Q: What does r2SCAN give for V3Rh2Ir3 (space group Immm)?
A: The net spin moment (with spin-orbit coupling) is 1.61 μB per formula unit.